Experimentally, LiGaO2 (Pna21) has a density of 4.175 g/cm³ (orthorhombic). Within r²SCAN+rVV10, β-lithium gallium oxide is found to have a density of 4.25 g/cm³, an energy above competing phases of -75 meV/atom and a cohesive energy of 4.84 eV/atom.
Within r2SCAN, the (110) surface of Al2GeS (I-42d) is found to have a surface energy of 0.77 J/m2.
Al2Ge2O7 (#15) was studied in r²SCAN's bands fitted to HSE06's (with spin-orbit coupling), where its band gap of the bands used, in HSE06 with spin-orbit coupling equals 5.62 eV.
Within HSE06, AcTaO4 (Cmc21) is found to have a computed band gap of 4.78 eV.
Within r²SCAN+rVV10, SrNi4Sn2 (#140) is found to have a density of 7.94 g/cm³, an energy above competing phases of 18 meV/atom, a cohesive energy of 4.38 eV/atom and a states at Fermi level of 0.65 per eV per atom.
Within r2SCAN, the (210) facet of SrCaTl (#62) is found to have a surface energy of 0.55 J/m2.
Within Meep, on r²SCAN, Ho2Cr2C3 (#12) is found to have a contrast of the mask's dense lines of 96.7 % and a mask's difference in best focus between two pitches of 6.2 nm.
NaAlSe2 (#140) was studied in Boltzmann equation in r²SCAN, where its mean width of the phonons, as a share of their frequency, at 300 K by the Boltzmann equation in r2SCAN equals 10.59 %.